First-principles data

r²SCAN+D3(BJ) run on LaPdGe2 [Cmcm], (001) surface, 4.4 Å film finished: density of states within about 0.2 eV of the Fermi energy = 0.790 states/eV per atom
GGA-PBEsol run on hexagonal Y3NiCu2Al3 [P-62m], (10-10)-oriented surface, 12.0 Å slab finished: density of states within about 0.2 eV of the Fermi energy = 0.891 states/eV per atom
GGA-PBEsol run on LaSc5Zn4 [P4/mmm], (101) surface, 6.5 Å film finished: density of states within about 0.2 eV of the Fermi energy = 1.258 states/eV per atom
SCAN+rVV10 run on Au4Al [I4/m] finished: density of states within about 0.2 eV of the Fermi energy = 0.282 states/eV per atom